At the PET-OMat-S (machine-learned potential) level, antiferrodistortive SrTiO3 (+1.5% isotropic strain within the (001) plane) shows an energy relative to the unstrained cell of 4.781 meV/atom and a mean in-plane stress, positive in tension of 4.121 GPa.
At the DFT-PBEsol level, GeSi2O6 (No. 21) (+0.8% isotropic strain within the (001) plane) shows an energy relative to the unstrained cell of 0.611 meV/atom and a mean in-plane stress, positive in tension of 0.928 GPa.
According to DFT (LDA), ordered GaTe0.5Se0.5 (No. 160) (-1.5% isotropic strain within the (0001) plane) has an energy relative to the unstrained cell of 3.823 meV/atom and a mean in-plane stress, positive in tension of -1.591 GPa.
At the PET-MAD-S 1.6 (machine-learned potential) level, B2 NiAl (+1.6% isotropic strain within the (110) plane) shows an energy relative to the unstrained cell of 5.592 meV/atom and a mean in-plane stress, positive in tension of 4.633 GPa.